First-principles data

triclinic Mo3TaS4Se4 [P1, #1], P dopant on a Se site (site 3 of 4), 1 in every 8 substituted by r2SCAN+D3(BJ) -> length of lattice vector a 3.282 Å, b 5.682 Å, cell length c 12.91 Å, average distance from the dopant site to its 3 nearest neighbors 2.405 Å, change in cell volume per atom -1.210 %
rhombohedral Ni2Co3Fe3 [R-3m, #166], Pt dopant on a Ni site, with 25% platinum by r2SCAN meta-GGA -> length of lattice vector a 2.581 Å, average distance from the dopant site to its 12 nearest neighbors 2.634 Å, change in cell volume per atom 4.426 %
tetragonal BiSnLa6 [P4/mmm, #123], In dopant on a Sn site, 1 in every 4 substituted by r2SCAN meta-GGA -> length of lattice vector a 5.058 Å, cell length c 10.12 Å, average distance from the dopant site to its 12 nearest neighbors 3.584 Å, change in cell volume per atom 0.212 %
monoclinic PdYGe2 [P21/m, #11], Hf dopant on an Y site, 1 in every 8 substituted by r2SCAN meta-GGA -> length of lattice vector a 3.950 Å, b 4.224 Å, cell length c 9.363 Å, average distance from the dopant site to its 14 nearest neighbors 3.223 Å, change in cell volume per atom -1.521 %
tetragonal HgMgTe2 [I-42d, #122], As dopant on a Te site, 1 in every 20 substituted by r2SCAN meta-GGA -> length of lattice vector a 6.479 Å, cell length c 13.04 Å, average distance from the dopant site to its 4 nearest neighbors 2.571 Å, change in cell volume per atom -1.133 %
trigonal Rh3Ge2 [P-3m1, #164], Sn dopant on a Ge site, 1 in every 12 substituted by r2SCAN meta-GGA -> length of lattice vector a 4.096 Å, cell length c 5.239 Å, average distance from the dopant site to its 8 nearest neighbors 2.628 Å, change in cell volume per atom 1.613 %
trigonal Bi2In2Se5 [P-3m1, #164] by r2SCAN+D3(BJ) -> length of lattice vector a 4.151 Å, cell length c 16.34 Å
La4Ni3Sb8 [P-4m2] by r2SCAN meta-GGA -> length of lattice vector a 4.420 Å, cell length c 20.04 Å